Calculated properties

## Fr2Pd3Te4 (Fmmm, #69)
r2SCAN + spin-orbit coupling results
energy separation of the spin-split valence bands: 0.00 meV
spin-splitting parameter α of the valence band: 0.00 eV Å
conduction-band spin splitting: 0.00 meV
conduction-band spin-splitting constant α: 0.00 eV Å

## FMg2N (R-3m, #166)
r2SCAN + spin-orbit coupling results
energy separation of the spin-split valence bands: 0.00 meV
spin-splitting parameter α of the valence band: 0.00 eV Å
conduction-band spin splitting: 0.00 meV
conduction-band spin-splitting constant α: 0.00 eV Å

## C14H14ClN3O (P-1, #2)
r2SCAN + spin-orbit coupling results
energy separation of the spin-split valence bands: 0.00 meV
spin-splitting parameter α of the valence band: 0.00 eV Å
conduction-band spin splitting: 0.00 meV
conduction-band spin-splitting constant α: 0.00 eV Å

## CaB2S4 (R-3)
r2SCAN + spin-orbit coupling results
energy separation of the spin-split valence bands: 0.00 meV
spin-splitting parameter α of the valence band: 0.00 eV Å
conduction-band spin splitting: 0.00 meV
conduction-band spin-splitting constant α: 0.00 eV Å

## Cs3TiF7 (P4/mbm)
r2SCAN + spin-orbit coupling results
energy separation of the spin-split valence bands: 0.00 meV
spin-splitting parameter α of the valence band: 0.00 eV Å
conduction-band spin splitting: 0.00 meV
conduction-band spin-splitting constant α: 0.00 eV Å

## Ag2F7Pb2Rb (Immm, #71)
r2SCAN + spin-orbit coupling results
energy separation of the spin-split valence bands: 0.00 meV
spin-splitting parameter α of the valence band: 0.00 eV Å
conduction-band spin splitting: 0.00 meV
conduction-band spin-splitting constant α: 0.00 eV Å

## Ba3SrSn2O6 (P-3m1)
r2SCAN + spin-orbit coupling results
energy separation of the spin-split valence bands: 0.00 meV
spin-splitting parameter α of the valence band: 0.00 eV Å
conduction-band spin splitting: 0.00 meV
conduction-band spin-splitting constant α: 0.00 eV Å

## BiClF3Rb (C2/m, #12)
r2SCAN + spin-orbit coupling results
energy separation of the spin-split valence bands: 0.00 meV
spin-splitting parameter α of the valence band: 0.00 eV Å
conduction-band spin splitting: 0.00 meV
conduction-band spin-splitting constant α: 0.00 eV Å

## InLaS3 (P21/m, #11)
r2SCAN + spin-orbit coupling results
energy separation of the spin-split valence bands: 0.00 meV
spin-splitting parameter α of the valence band: 0.00 eV Å
conduction-band spin splitting: 0.00 meV
conduction-band spin-splitting constant α: 0.00 eV Å

## bismuth tungsten oxide (Pca21, #29)
r2SCAN + spin-orbit coupling results
energy separation of the spin-split valence bands: 4 meV
conduction-band spin splitting: 190 meV
conduction-band spin-splitting constant α: 0.63 eV Å

## Zn3In2O6 (R3m)
r2SCAN + spin-orbit coupling results
energy separation of the spin-split valence bands: 0.00 meV
conduction-band spin splitting: 0.00 meV

## P2PtS6 (R3, #146)
r2SCAN + spin-orbit coupling results
energy separation of the spin-split valence bands: 52 meV
conduction-band spin splitting: 43 meV

## C11H13ClN2O (P-1, #2)
r2SCAN + spin-orbit coupling results
energy separation of the spin-split valence bands: 0.00 meV
spin-splitting parameter α of the valence band: 0.00 eV Å
conduction-band spin splitting: 0.00 meV
conduction-band spin-splitting constant α: 0.00 eV Å

## Lu3AuO6 (P-1)
r2SCAN + spin-orbit coupling results
energy separation of the spin-split valence bands: 0.00 meV
spin-splitting parameter α of the valence band: 0.00 eV Å
conduction-band spin splitting: 0.00 meV
conduction-band spin-splitting constant α: 0.00 eV Å

## RbBaAlF6 (P-31c)
r2SCAN + spin-orbit coupling results
energy separation of the spin-split valence bands: 0.00 meV
spin-splitting parameter α of the valence band: 0.00 eV Å
conduction-band spin splitting: 0.00 meV
conduction-band spin-splitting constant α: 0.00 eV Å

## O16RaTa6 (Amm2, #38)
r2SCAN + spin-orbit coupling results
energy separation of the spin-split valence bands: 2 meV
conduction-band spin splitting: 1 meV
conduction-band spin-splitting constant α: 0.12 eV Å